{"formula": "sinoite (Si2N2O)", "case": "-2.4% uniaxial deformation along [100]", "xc": "GGA-PBEsol", "remark": "doubtful", "hole mass (harmonic mean over directions) [m_e]": 2.647}